Calculated properties

compound; symmetry; theory; E_f [eV per atom]
In3PAsSb; P3m1, no. 156; PBEsol; -0.12